DFT results

InGaZnO4 in the amorphous phase, O atom (of a hydroxyl; neighbours Ga at 1.92 Å (which has 4 O), Zn at 2.16 Å (5 O); H at 0.975 Å; 0.97 Å from the defect) at interstitial H (charge +1; as a hydroxyl; nearest metals Ga at 2.3 Å, Zn at 2.4 Å, Zn at 2.6 Å, In at 2.8 Å and In at 2.8 Å)
functional: LAK on r²SCAN geometries
remark: such values missed their lab check; a learned potential made the glass; includes a lasting rearrangement of the glass
C_Q(¹⁷O): -5.66 MHz
quadrupolar asymmetry: 0.57

amorphous In-Ga-Zn oxide (In:Ga:Zn = 1:3:2), O atom (bonded to 2 Ga and 1 Zn; 2.69 Å from the defect) at interstitial H (charge -1; as H on metal; nearest metals Ga at 1.5 Å, Zn at 2.5 Å, In at 2.5 Å, Ga at 3.0 Å and Zn at 3.4 Å)
functional: HSE06 on r²SCAN geometries
remark: such values missed their lab check; a learned potential made the glass; usually not the lowest form at this charge
C_Q(¹⁷O): 3.55 MHz

amorphous indium gallium zinc oxide with an atomic ratio of In:Ga:Zn = 3:1:2, O atom (bonded to 2 In and 2 Zn; 3.05 Å from the defect) at an O vacancy (charge +2; the missing O was bonded to 3 In and 1 Zn; nearest metals Zn at 1.9 Å, In at 2.3 Å, In at 2.4 Å, In at 2.6 Å and In at 3.4 Å)
functional: HSE06 on r²SCAN geometries
remark: such values missed their lab check; a learned potential made the glass; includes a lasting rearrangement of the glass
C_Q(¹⁷O): 3.89 MHz